HSE06 predicts that tetragonal Al$_4$As$_3$Sb (P$\bar{4}$m2, No. 115) has a strong-absorption onset (α = 10 μm⁻¹) of 3.220 eV, a R(589 nm) of 27.19 %, a n(589 nm) of 3.179, an extinction coefficient κ (λ = 589 nm) of 0.022, a n(193 nm) of 1.589 and an extinction coefficient κ (λ = 193 nm) of 2.856.

GW (G₀W₀@r²SCAN) predicts that Be2HgZn2Te5 (I-4m2) has a calculated lowest direct bandgap of 2.211 eV.

SevenNet-l3i5 (machine-learned potential) gives hexagonal RbKNaAs (P6$_3$mc, No. 186) a K$_0$ of 14 GPa.

r2SCAN gives alpha-NbPt$_3$ (+1% biaxial strain in (001), no Poisson relaxation) a mean nearest-neighbour distance of 2.793 angstrom, a shortest bond length from Pt to its first coordination sphere of 2.793 angstrom and a longest Pt–X distance (X = first-shell neighbor) of 2.857 angstrom.

MGGAC predicts that cubic LiZrCoSi (P$\bar{4}$3m, No. 215) has a mean density of states in a window of roughly ±0.4 eV centred on E$_F$ of 0.264 states/eV per atom, a spin polarization near E$_F$ of 14.28 % and a highest spin moment of any atom of 1.545 μB.

CHGNet 0.3.0 (machine-learned potential) predicts that monoclinic CeWO$_4$ (C2/c, No. 15) (remark: without LO-TO splitting) has an ω$_{max}$(Γ) of 465 cm^-1.

PET-OMat-S (machine-learned potential) predicts that CeCoSb2 (P4/nmm) (-1.6% biaxial strain in the (110) plane) has a mean atomic volume of 22 Å3/atom.

r²SCAN0 predicts that monoclinic CaIn$_2$SiO$_6$ (Cc, No. 9) has a calculated lowest direct bandgap of 4.858 eV.

HSE06 gives Ag₄B₄TeSSe₆ (P1, No. 1) a calculated bandgap energy of 2.3 eV.

PBEsol+D3 predicts that trigonal RbAlSe$_2$O$_8$ (P$\bar{3}$m1, No. 164) (remark: doubtful) has a reciprocal of the direction-averaged inverse hole effective mass of 2.284 m0.

MS-B86bl gives monoclinic ZrTaSn$_2$S$_8$ (P2/m, No. 10) a mean density of states in a window of roughly ±0.4 eV centred on E$_F$ of 0.199 states/eV per atom.

PBEsol predicts that Ag2CuAl4 (R3m) (-3% biaxial strain in the (0001) plane, other dimensions held) (remark: doubtful) has a mean density of states in a window of roughly ±0.2 eV centred on E$_F$ of 0.276 states/eV per atom.